Simulation summary

amorphous Si36N22C28H54 (SiCN:H, [H] = 39 at.%), reaction Si-C + H2 → Si-H + H-C of one molecule with one Si-C bond, at one 1.92 Å bond picked as typical, with the attacked Si bonded to 2 N and 2 C, and the leaving C to 4 Si at angles of 98°, 106° and 108° to the bond, before the molecule comes / r2SCAN+rVV10 (remark: the glass is a bond-switching model) / net Bader charge of the silicon atom under attack: 2.91 e / QTAIM charge of the leaving C atom: -2.71 e
amorphous phase of SiO2, reaction Si-O + H2 → Si-H + H-O of one molecule with one Si-O bond, at one typical 1.62 Å bond of the attacked SiO4 unit, leaving O shared by 2 Si with a bond angle of 139°, transition-state values / r2SCAN+rVV10 (remark: a learned potential made the glass; the highest of 2 saddles) / net Bader charge of the silicon atom under attack: 3.20 e / QTAIM charge of the leaving O atom: -1.56 e / Bader effective charge of the attacking H atom from the molecule: -0.63 e / QTAIM charge of the transferred H atom: 0.61 e